DFT results

At the r2SCAN level, Ti4GaGe7 (C2, #5) shows a unit-cell parameter a of 5.181 Å, a cell parameter along the b axis of 5.180 Å and a unit-cell edge length c of 14.49 Å.
According to PBEsol, RuNi2Cu2 (R-3m, #166) has a unit-cell parameter a of 2.551 Å, a unit-cell edge length c of 30.55 Å, a calculated density of 9.996 g/cm³, an average nearest-neighbour interatomic distance of 2.500 Å and a closest atom–atom distance of 2.492 Å.
At the r²SCAN+D3(BJ) level, an arsenic-for-sulfur substitution (As_S) in Ga2SeS (R-3m, #166) (1 in 8) shows a unit-cell parameter a of 3.710 Å, a unit-cell edge length c of 46.46 Å, an average distance from the dopant site to its 3 nearest neighbors of 2.390 Å and a volume change per atom of -0.027 %.
At the r2SCAN level, an oxygen-for-nitrogen substitution (O_N) in HfMoN (P4/nmm, #129) (1 in 8) shows a unit-cell parameter a of 3.172 Å, a unit-cell edge length c of 7.828 Å, an average distance from the dopant site to its 6 nearest neighbors of 2.292 Å and a volume change per atom of -0.138 %.
At the r2SCAN level, ZrNbRuC (P-6m2, #187) shows a unit-cell parameter a of 3.146 Å, a unit-cell edge length c of 13.64 Å, a calculated density of 8.444 g/cm³, an average nearest-neighbour interatomic distance of 2.364 Å and a closest atom–atom distance of 2.194 Å.
At the HSE06 level, Cl substituting for As in chalcopyrite MgSiAs2 (I-42d) (12.5% Cl) shows a unit-cell parameter a of 5.854 Å, a unit-cell edge length c of 11.23 Å, an average distance from the dopant site to its 4 nearest neighbors of 2.695 Å and a volume change per atom of 2.379 %.
At the r2SCAN level, S substituting for Se (next to 4 Ca and 2 Y) in CaYSe2 (P4/mmm) (12.5% S) shows a unit-cell parameter a of 4.098 Å, a unit-cell edge length c of 5.789 Å, an average distance from the dopant site to its 6 nearest neighbors of 2.850 Å and a volume change per atom of -1.423 %.
According to r2SCAN, BaInSb (Pnma) has a unit-cell parameter a of 8.445 Å, a cell parameter along the b axis of 5.235 Å and a unit-cell edge length c of 10.07 Å.